Computed values

| crystal | symmetry | system | functional | remark | result | lab value |
|---|---|---|---|---|---|---|
| Ga4AlAs5 (gallium aluminum arsenide) | Cm | neutral missing Ga atom (site 1 of 4), 30-atom cell | PBE | - | mean outward shift of the defect site's first shell of neighbours -0.226 Å; largest shift of a host atom 0.274 Å | - |
| HfTiO4 (hafnium titanate) | Pnc2 | - | PBE | - | mean electronic relative permittivity 5.700; long-wavelength refractive index (mean over directions) 2.387 | HfTiO4 (orthorhombic, Pbcn): refractive index = 2.2 (film, at 550 nm, annealed, XPS Hf:Ti 0.38:0.62) |
| MoS3SeW | Cm | isolated sheet, 1 layer | r2SCAN+D3(BJ) | doubtful | electron affinity 4.2 eV | - |
| cubic barium chloride | - | (111) facet, 8.4 Å film | HSE06@PBE | - | calculated smallest direct gap 6.734 eV | - |